Simulation summary

| formula | space group | method | remark | energy of mixing from Li2InCl3 and Ag2InCl3 in the Immm structure [meV/atom] |
|---|---|---|---|---|
| LiAg3In2Cl6 | C2 | HSEsol | doubtful: it includes the strain energy of another functional's geometry | 2.098 |
| AgCl3InLi | Imm2 | PBEsol | doubtful: the cell and its end members may not have kept one structure | 4.299 |